DFT results

With HSE06, we obtain for NiCuTe [F4̄3m] (pressurized to 15 GPa) a computed band gap of 0.00 eV.

Calculations on Ti₃Te₂ [I4/mmm] with r2SCAN+rVV10 yield a computed band gap of 0.00 eV.

Calculations on GaAlS2Se [Cm] (-2.4% uniaxial strain along [010]) with evGW@r2SCAN yield a computed band gap of 3.70 eV.

With HSE06, we obtain for PdPtSe₂ [Pmmm] (using the PdPtS₂ cell parameters) (remark: doubtful) a computed band gap of 0.54 eV.